Simulation summary

We ran HSE06 on the ZnSe (110) (F-43m)/CuBr (110) (F-43m) interface (remark: not checked against measurements) and found that its valence band offset ΔEv (positive if lower in CuBr) is -0.50 eV and its conduction band offset ΔEc (positive if lower in CuBr) is -0.33 eV. When I-42d CuInSe2(110) on P-4m2 InGaP2(112) [zincblende (110)], fit 2 is calculated with HSE06 (remark: not checked against measurements), the valence band offset ΔEv (positive if lower in InGaP2) is 0.18 eV and the conduction band offset ΔEc (positive if lower in InGaP2) is -0.87 eV. When Fm-3m SrS(100) on Fm-3m SrO(100) is calculated with r²SCAN+rVV10 with HSE06 band edges, the valence band offset ΔEv (positive if lower in SrO) is 0.20 eV and the conduction band offset ΔEc (positive if lower in SrO) is -1.15 eV. When the AlAs (110) (F-43m)/Mg3Sb2 (0001) (P-3m1) interface is calculated with r²SCAN+rVV10 with HSE06 band edges, the valence band offset ΔEv (positive if lower in Mg3Sb2) is -0.60 eV and the conduction band offset ΔEc (positive if lower in Mg3Sb2) is 0.86 eV. We ran r²SCAN+rVV10 with HSE06 band edges on the Ba2PdF6 (100) (Cmce)/PbS (100) (Fm-3m) interface and found that its valence band offset ΔEv (positive if lower in PbS) is -3.00 eV. We ran r²SCAN+rVV10 with dielectric-dependent hybrid r²SCAN band edges on the Si3Ge (112) (P-4m2) [diamond structure (110)]/ZnSnP2 (110) (I-42d) interface, lattice match 3 (remark: not checked against measurements) and found that its valence band offset ΔEv (positive if lower in ZnSnP2) is 0.36 eV and its conduction band offset ΔEc (positive if lower in ZnSnP2) is -0.62 eV. When the KSmS2 (10-14) (R-3m)/GaSb (110) (F-43m) interface is calculated with r²SCAN+rVV10 with HSE06 band edges (remark: 4f levels left out), the valence band offset ΔEv (positive if lower in GaSb) is -1.95 eV and the conduction band offset ΔEc (positive if lower in GaSb) is 0.53 eV. We ran r²SCAN+rVV10 with HSE06 band edges on the CaSnO3 (0001) (R-3)/K2MgH4 (001) (I4/mmm) interface and found that its valence band offset ΔEv (positive if lower in K2MgH4) is -2.22 eV and its conduction band offset ΔEc (positive if lower in K2MgH4) is -2.02 eV.